Relaxed structures from a DFT study of interstitial Ga at the 90° Shockley partial in Si (Fd-3m)

They can include metastable forms and reference structures, such as a clean host or a free molecule. Learned potentials proposed many of the starting structures, and made any amorphous part.

The defect in the dipole's cell (GaSi576, net moment 1 μB), relaxed in r2SCAN:
577
Lattice="18.8602 -18.9094 0.0129 21.0645 18.9094 -0.0214 0 0 15.3992" pbc="T T T"
Si 19.643 -16.149 0.013
Si 21.83 -15.346 0.017
Si 15.067 -13.002 0.009
Si 21.739 -12.989 0.014
Si 17.289 -12.206 0.014
Si 23.922 -12.159 0.014
Si 10.541 -9.871 0.016
Si 17.26 -9.842 0.012
Si 23.899 -9.817 0.013
Si 19.485 -9.055 0.014
Si 19.516 -6.696 0.017
Si 26.128 -6.697 0.012
Si 8.26 -5.886 0.008
Si 15.067 -5.902 0.007
Si 21.742 -5.905 0.017
Si 28.341 -5.94 0.034
Si 15.165 -3.535 0.008
Si 21.843 -3.549 0.021
Si 3.687 -2.757 0.016
Si 17.439 -2.761 0.011
Si 24.073 -2.754 0.021
Si 17.729 -0.411 0.019
Si 24.303 -0.403 0.028
Si 1.101 0.399 0.025
Si 19.965 0.396 0.007
Si 26.547 0.367 -0.006
Si 20.248 2.746 0.015
Si 26.955 2.704 0.009
Si 34 2.704 0.006
Si 7.339 2.792 0.002
Si 13.739 2.893 0.02
Si 29.281 3.403 0.05
Si 22.496 3.544 0.018
Si 36.217 3.544 -0.011
Si 15.948 3.601 0.012
Si 29.347 5.815 0.02
Si 16.013 5.936 0.011
Si 22.611 5.903 0.01
Si 31.594 6.636 0.001
Si 18.223 6.708 0.006
Si 24.854 6.681 0.013
Si 24.89 9.047 0.004
Si 11.642 9.067 -0.008
Si 18.249 9.053 0.004
Si 13.85 9.822 0.022
Si 20.457 9.846 -0.002
Si 27.126 9.828 0.011
Si 20.428 12.2 -0.007
Si 27.104 12.203 -0.002
Si 16.029 12.93 -0.014
Si 22.635 12.994 -0.009
Si 22.545 15.353 -0.013
Si 28.389 -3.6 0.063
Si 3.362 -0.397 0.077
Si 7.631 0.428 0.069
Si 13.832 12.155 0.051
Si 30.599 -2.885 0.167
Si 13.342 0.611 0.267
Si 31.043 -0.637 0.703
Si 11.131 0.616 1.259
Si 33.301 -0.594 1.618
Si 11.719 -3.429 1.807
Si 10.574 2.868 1.763
Si 16.32 -16.149 1.929
Si 18.522 -15.347 1.937
Si 18.421 -12.99 1.936
Si 25.024 -12.957 1.925
Si 13.89 -12.264 1.933
Si 20.629 -12.199 1.937
Si 13.889 -9.871 1.928
Si 20.595 -9.844 1.936
Si 27.186 -9.817 1.912
Si 16.129 -9.069 1.939
Si 29.405 -9.097 1.932
Si 9.427 -9.044 1.942
Si 22.803 -9.043 1.94
Si 29.405 -6.778 1.943
Si 16.163 -6.692 1.944
Si 22.83 -6.694 1.941
Si 9.434 -6.64 1.929
Si 18.409 -5.913 1.943
Si 25.045 -5.911 1.936
Si 11.686 -5.829 1.869
Si 25.127 -3.56 1.946
Si 4.84 -3.534 1.944
Si 18.511 -3.549 1.95
Si 33.743 -2.883 1.908
Si 20.759 -2.756 1.945
Si 14.055 -2.705 1.912
Si 27.546 -0.428 1.939
Si 23.226 0.404 1.941
Si 37.729 0.404 1.897
Si 16.959 2.749 1.941
Si 23.586 2.747 1.945
Si 4.077 2.761 1.932
Si 32.715 3.372 1.926
Si 19.183 3.544 1.941
Si 6.227 3.61 1.906
Si 12.708 3.729 1.925
Si 32.712 5.79 1.917
Si 19.293 5.899 1.932
Si 25.971 5.881 1.937
Si 12.732 6.037 1.933
Si 14.948 6.734 1.936
Si 21.516 6.697 1.933
Si 8.341 6.77 1.866
Si 28.263 9.028 1.935
Si 14.955 9.061 1.942
Si 21.555 9.056 1.927
Si 17.155 9.841 1.929
Si 23.779 9.848 1.926
Si 17.125 12.183 1.923
Si 23.759 12.212 1.92
Si 19.315 12.985 1.916
Si 25.982 13.009 1.922
Si 19.222 15.336 1.905
Si 21.406 16.142 1.908
Si 21.097 18.501 1.915
Si 31.602 -6.026 2.02
Si 27.34 -2.787 1.976
Si 7.063 -2.706 1.955
Si 14.522 -0.376 2.012
Si 20.984 -0.4 1.955
Si 4.488 0.416 1.998
Si 16.738 0.396 1.967
Si 30.362 2.611 2.022
Si 25.875 3.511 1.952
Si 28.239 6.627 1.957
Si 31.584 -3.705 2.091
Si 6.799 -0.339 2.106
Si 29.755 0.307 2.369
Si 11.234 -0.344 3.465
Si 34.261 0.333 3.632
Si 9.466 3.685 3.698
Si 26.087 -9.07 3.845
Si 12.774 -9.038 3.845
Si 12.79 -6.638 3.825
Si 10.661 -2.651 3.755
Si 36.575 -0.419 3.755
Si 1.111 0.405 3.837
Si 26.482 0.366 3.838
Si 33.983 2.697 3.817
Si 13.68 2.781 3.832
Si 36.208 3.527 3.826
Si 9.448 6.01 3.768
Si 18.239 9.033 3.849
Si 24.906 9.068 3.849
Si 20.419 12.192 3.841
Si 27.148 12.253 3.842
Si 22.625 12.985 3.841
Si 22.528 15.341 3.832
Si 18.115 16.144 3.823
Si 19.647 -16.147 3.862
Si 21.832 -15.342 3.867
Si 15.062 -13.016 3.853
Si 21.733 -12.992 3.862
Si 17.285 -12.218 3.859
Si 23.925 -12.194 3.86
Si 10.544 -9.877 3.86
Si 17.26 -9.853 3.859
Si 23.888 -9.851 3.86
Si 19.485 -9.064 3.861
Si 19.517 -6.704 3.863
Si 26.09 -6.743 3.86
Si 28.305 -6.041 3.861
Si 15.051 -5.876 3.867
Si 21.741 -5.908 3.865
Si 8.324 -5.805 3.863
Si 28.32 -3.734 3.876
Si 21.839 -3.553 3.867
Si 34.821 -3.607 3.857
Si 15.122 -3.498 3.875
Si 8.314 -3.391 3.853
Si 3.662 -2.765 3.858
Si 24.063 -2.761 3.868
Si 17.413 -2.748 3.877
Si 3.342 -0.405 3.864
Si 17.69 -0.397 3.94
Si 24.263 -0.406 3.863
Si 13.429 0.423 3.907
Si 19.945 0.399 3.904
Si 20.25 2.748 3.869
Si 26.966 2.696 3.893
Si 7.294 2.894 3.857
Si 15.897 3.546 3.861
Si 22.497 3.549 3.865
Si 29.348 5.816 3.907
Si 15.992 5.896 3.858
Si 22.617 5.91 3.857
Si 31.602 6.627 3.851
Si 18.205 6.683 3.856
Si 24.862 6.696 3.855
Si 11.641 6.771 3.856
Si 11.639 9.09 3.863
Si 13.861 9.804 3.876
Si 20.446 9.836 3.85
Si 27.147 9.862 3.85
Si 13.851 12.124 3.903
Si 16.023 12.957 3.85
Si 30.455 -2.875 4.016
Si 29.309 3.416 3.965
Si 7.712 0.605 4.12
Si 29.872 -0.633 4.556
Si 9.911 0.609 5.126
Si 27.669 -0.617 5.579
Si 10.443 2.853 5.631
Si 11.71 -3.439 5.741
Si 33.44 -0.433 5.666
Si 37.699 0.39 5.683
Si 8.355 6.75 5.718
Si 19.227 15.342 5.749
Si 21.109 18.509 5.729
Si 16.299 -16.16 5.776
Si 18.507 -15.36 5.786
Si 18.411 -13.001 5.787
Si 25.022 -12.943 5.798
Si 13.939 -12.212 5.78
Si 20.62 -12.21 5.789
Si 20.585 -9.855 5.789
Si 13.913 -9.836 5.769
Si 27.193 -9.827 5.765
Si 9.429 -9.052 5.787
Si 16.149 -9.052 5.783
Si 22.793 -9.061 5.785
Si 29.4 -9.067 5.797
Si 9.435 -6.65 5.784
Si 16.178 -6.685 5.782
Si 22.813 -6.716 5.791
Si 29.399 -6.745 5.805
Si 31.608 -6.015 5.83
Si 18.422 -5.909 5.788
Si 25.023 -5.946 5.786
Si 11.681 -5.836 5.764
Si 4.824 -3.55 5.773
Si 18.526 -3.551 5.79
Si 25.08 -3.611 5.796
Si 27.289 -2.903 5.785
Si 20.773 -2.754 5.794
Si 33.709 -2.798 5.761
Si 7.033 -2.709 5.768
Si 14.016 -2.699 5.825
Si 21.034 -0.402 5.807
Si 4.332 0.41 5.811
Si 23.262 0.407 5.797
Si 16.943 2.746 5.794
Si 4.08 2.773 5.779
Si 23.581 2.755 5.792
Si 19.176 3.538 5.79
Si 25.855 3.533 5.79
Si 32.856 3.502 5.778
Si 6.235 3.632 5.801
Si 12.655 3.585 5.76
Si 12.7 5.93 5.768
Si 19.289 5.895 5.783
Si 25.963 5.898 5.784
Si 32.783 5.876 5.77
Si 14.917 6.681 5.783
Si 21.515 6.69 5.782
Si 28.22 6.668 5.798
Si 14.945 9.014 5.79
Si 21.554 9.049 5.774
Si 28.255 9.052 5.78
Si 17.146 9.813 5.771
Si 23.777 9.838 5.773
Si 17.128 12.157 5.759
Si 23.753 12.201 5.764
Si 19.312 12.985 5.762
Si 25.974 12.996 5.764
Si 21.413 16.146 5.756
Si 31.586 -3.693 5.87
Si 6.536 -0.374 5.877
Si 16.575 0.404 5.867
Si 30.629 2.679 5.868
Si 14.255 -0.337 5.958
Si 31.262 0.374 6.106
Si 9.815 -0.373 7.31
Si 10.41 -2.682 7.597
Si 36.737 -0.417 7.643
Si 26.706 0.342 7.564
Si 34.523 0.359 7.575
Si 9.462 3.677 7.59
Si 9.439 6 7.646
Si 19.644 -16.149 7.711
Si 21.831 -15.346 7.716
Si 15.07 -13.003 7.711
Si 21.738 -12.989 7.714
Si 17.291 -12.206 7.715
Si 23.923 -12.159 7.715
Si 10.549 -9.87 7.715
Si 17.261 -9.841 7.714
Si 23.899 -9.818 7.713
Si 12.785 -9.057 7.697
Si 19.487 -9.054 7.715
Si 26.106 -9.036 7.692
Si 12.815 -6.671 7.676
Si 19.518 -6.694 7.718
Si 26.128 -6.696 7.709
Si 8.261 -5.884 7.707
Si 15.071 -5.899 7.71
Si 21.745 -5.902 7.718
Si 28.343 -5.934 7.728
Si 28.392 -3.591 7.735
Si 34.827 -3.637 7.657
Si 8.188 -3.511 7.697
Si 15.168 -3.533 7.711
Si 21.848 -3.544 7.723
Si 3.689 -2.757 7.712
Si 17.442 -2.759 7.717
Si 24.08 -2.752 7.718
Si 17.738 -0.41 7.731
Si 24.408 -0.405 7.659
Si 1.109 0.4 7.705
Si 19.98 0.395 7.725
Si 20.251 2.745 7.717
Si 27.004 2.7 7.673
Si 34.017 2.694 7.703
Si 7.338 2.791 7.702
Si 13.737 2.893 7.722
Si 29.318 3.444 7.718
Si 22.498 3.544 7.718
Si 36.226 3.541 7.696
Si 15.946 3.602 7.715
Si 29.354 5.837 7.705
Si 16.012 5.936 7.714
Si 22.611 5.902 7.71
Si 31.608 6.636 7.696
Si 11.642 6.744 7.688
Si 18.222 6.708 7.706
Si 24.854 6.683 7.71
Si 24.89 9.049 7.702
Si 11.64 9.067 7.697
Si 18.249 9.053 7.7
Si 13.858 9.797 7.711
Si 20.456 9.847 7.697
Si 27.124 9.836 7.705
Si 13.847 12.12 7.724
Si 20.429 12.201 7.687
Si 27.103 12.209 7.695
Si 16.03 12.935 7.675
Si 22.636 12.995 7.689
Si 22.546 15.353 7.681
Si 18.121 16.129 7.672
Si 30.611 -2.869 7.826
Si 3.367 -0.396 7.767
Si 7.631 0.428 7.769
Si 13.339 0.612 7.97
Si 31.165 -0.614 8.253
Si 11.128 0.617 8.96
Si 33.352 -0.61 9.348
Si 11.719 -3.427 9.507
Si 10.572 2.868 9.464
Si 16.328 -16.151 9.634
Si 18.526 -15.345 9.638
Si 18.424 -12.989 9.637
Si 25.023 -12.956 9.626
Si 13.897 -12.261 9.636
Si 20.631 -12.196 9.638
Si 13.894 -9.868 9.629
Si 20.599 -9.841 9.637
Si 27.185 -9.815 9.614
Si 16.133 -9.065 9.641
Si 29.4 -9.086 9.636
Si 9.43 -9.042 9.639
Si 22.807 -9.038 9.64
Si 29.398 -6.764 9.647
Si 16.169 -6.689 9.645
Si 22.837 -6.689 9.641
Si 9.436 -6.638 9.628
Si 18.416 -5.908 9.645
Si 25.052 -5.904 9.636
Si 11.687 -5.826 9.569
Si 25.143 -3.553 9.643
Si 4.838 -3.534 9.644
Si 33.774 -2.903 9.6
Si 14.055 -2.704 9.613
Si 21.061 -0.4 9.647
Si 27.556 -0.431 9.587
Si 23.344 0.39 9.619
Si 37.767 0.407 9.566
Si 23.61 2.743 9.631
Si 4.076 2.762 9.631
Si 16.96 2.752 9.643
Si 32.729 3.369 9.622
Si 19.184 3.546 9.641
Si 25.897 3.5 9.62
Si 6.226 3.61 9.606
Si 12.706 3.73 9.626
Si 32.723 5.788 9.618
Si 19.293 5.901 9.633
Si 25.981 5.876 9.623
Si 12.731 6.037 9.635
Si 28.239 6.649 9.638
Si 14.947 6.735 9.638
Si 21.516 6.698 9.633
Si 8.34 6.771 9.567
Si 28.261 9.042 9.626
Si 14.956 9.061 9.644
Si 21.555 9.057 9.626
Si 17.156 9.84 9.624
Si 23.779 9.848 9.625
Si 17.128 12.18 9.612
Si 23.758 12.212 9.619
Si 19.32 12.98 9.611
Si 25.981 13.009 9.622
Si 19.23 15.327 9.594
Si 21.411 16.141 9.603
Si 21.122 18.503 9.598
Si 31.617 -6.077 9.68
Si 31.633 -3.774 9.701
Si 18.523 -3.544 9.653
Si 20.777 -2.751 9.65
Si 27.36 -2.782 9.658
Si 7.061 -2.706 9.654
Si 14.522 -0.375 9.714
Si 4.485 0.415 9.695
Si 16.737 0.399 9.671
Si 30.372 2.663 9.691
Si 6.796 -0.339 9.805
Si 29.735 0.367 9.762
Si 11.23 -0.344 11.165
Si 34.406 0.302 11.323
Si 36.681 -0.434 11.441
Si 9.465 3.686 11.398
Si 12.775 -9.034 11.544
Si 26.097 -9.049 11.547
Si 12.792 -6.635 11.524
Si 34.847 -3.63 11.547
Si 10.659 -2.651 11.455
Si 1.112 0.406 11.537
Si 33.955 2.654 11.532
Si 13.679 2.781 11.532
Si 36.196 3.515 11.528
Si 9.448 6.011 11.468
Si 31.608 6.634 11.548
Si 24.869 6.687 11.547
Si 18.238 9.036 11.549
Si 24.908 9.062 11.545
Si 20.419 12.191 11.542
Si 27.147 12.251 11.543
Si 16.034 12.941 11.545
Si 22.624 12.985 11.542
Si 22.526 15.341 11.533
Si 18.142 16.125 11.521
Si 19.65 -16.145 11.564
Si 21.835 -15.338 11.568
Si 15.062 -13.024 11.555
Si 21.737 -12.987 11.563
Si 17.285 -12.218 11.56
Si 23.929 -12.185 11.56
Si 10.548 -9.873 11.559
Si 17.263 -9.852 11.56
Si 23.897 -9.839 11.561
Si 19.489 -9.059 11.562
Si 19.527 -6.698 11.564
Si 26.108 -6.716 11.562
Si 28.318 -5.98 11.569
Si 15.053 -5.873 11.566
Si 21.753 -5.897 11.567
Si 8.323 -5.806 11.562
Si 28.363 -3.653 11.582
Si 15.125 -3.496 11.574
Si 21.866 -3.542 11.57
Si 8.312 -3.391 11.552
Si 30.576 -2.969 11.627
Si 3.661 -2.766 11.559
Si 17.418 -2.746 11.575
Si 24.1 -2.745 11.574
Si 3.342 -0.405 11.565
Si 17.711 -0.396 11.63
Si 24.369 -0.394 11.581
Si 13.425 0.424 11.606
Si 19.978 0.396 11.585
Si 26.624 0.383 11.576
Si 20.262 2.747 11.563
Si 26.972 2.726 11.581
Si 7.293 2.894 11.557
Si 22.511 3.542 11.555
Si 29.281 3.478 11.613
Si 15.896 3.551 11.563
Si 15.99 5.902 11.562
Si 22.622 5.905 11.552
Si 29.345 5.857 11.586
Si 18.205 6.686 11.556
Si 11.64 6.776 11.555
Si 11.639 9.096 11.562
Si 13.859 9.813 11.578
Si 20.446 9.836 11.551
Si 27.148 9.859 11.551
Si 13.851 12.134 11.602
Si 30.419 -0.675 11.696
Si 7.706 0.604 11.821
Si 31.883 0.809 12.545
Si 9.907 0.608 12.826
Si 10.443 2.853 13.33
Si 11.709 -3.439 13.44
Si 33.601 -0.494 13.38
Si 37.723 0.393 13.399
Si 8.356 6.754 13.417
Si 21.123 18.511 13.442
Si 16.3 -16.159 13.473
Si 18.508 -15.357 13.487
Si 18.415 -12.997 13.487
Si 25.023 -12.94 13.498
Si 13.932 -12.219 13.477
Si 20.624 -12.202 13.489
Si 13.91 -9.841 13.467
Si 20.594 -9.845 13.489
Si 27.196 -9.821 13.464
Si 9.427 -9.053 13.486
Si 16.146 -9.054 13.481
Si 29.401 -9.054 13.494
Si 22.804 -9.044 13.485
Si 9.433 -6.651 13.483
Si 16.179 -6.686 13.48
Si 22.834 -6.693 13.492
Si 29.401 -6.729 13.505
Si 31.61 -5.996 13.536
Si 18.423 -5.909 13.486
Si 25.049 -5.905 13.49
Si 11.68 -5.837 13.463
Si 4.823 -3.552 13.475
Si 18.53 -3.551 13.486
Si 25.145 -3.558 13.502
Si 20.779 -2.752 13.49
Si 27.37 -2.803 13.518
Si 33.746 -2.843 13.46
Si 7.031 -2.71 13.468
Si 14.015 -2.699 13.522
Si 27.666 -0.47 13.519
Si 21.049 -0.402 13.496
Si 4.325 0.41 13.516
Si 23.282 0.405 13.49
Si 16.947 2.745 13.49
Si 30.533 2.692 13.494
Si 4.08 2.774 13.48
Si 23.583 2.754 13.491
Si 19.18 3.537 13.484
Si 25.854 3.533 13.493
Si 32.817 3.489 13.484
Si 6.236 3.633 13.501
Si 12.655 3.585 13.458
Si 12.701 5.93 13.465
Si 19.291 5.896 13.48
Si 25.963 5.897 13.484
Si 32.769 5.876 13.479
Si 14.914 6.692 13.487
Si 21.518 6.688 13.478
Si 28.222 6.66 13.504
Si 14.939 9.03 13.498
Si 21.555 9.047 13.473
Si 28.255 9.046 13.485
Si 17.146 9.813 13.474
Si 23.78 9.834 13.472
Si 17.128 12.154 13.465
Si 23.753 12.199 13.464
Si 19.314 12.98 13.467
Si 25.974 12.993 13.466
Si 19.231 15.335 13.459
Si 21.415 16.146 13.461
Si 31.6 -3.67 13.592
Si 6.531 -0.375 13.58
Si 16.579 0.404 13.553
Si 14.257 -0.337 13.651
Ga 29.936 0.232 14.09
Si 9.814 -0.374 15.01
Si 10.409 -2.683 15.296
Si 34.53 0.384 15.306
Si 9.463 3.678 15.289
Si 9.44 6.001 15.344
Si 12.78 -9.062 15.395
Si 26.105 -9.036 15.39
Si 12.812 -6.675 15.374
Si 34.826 -3.646 15.382
Si 8.187 -3.512 15.396
Si 36.737 -0.414 15.354
Si 11.644 6.744 15.384
Si 18.118 16.13 15.379
